| Compound | Symmetry | Functional | Remark | Result |
|---|---|---|---|---|
| Cd3In2SnO8 | Cm | DFT-LDA | - | mean distance from the Sn site to its 6 nearest neighbours 2.120 Å |
| LaGdV2O6 | P4/mmm | CHGNet 0.3.0 (machine-learned potential) | not the ground state; without LO-TO splitting | top optical phonon 564 cm⁻¹ |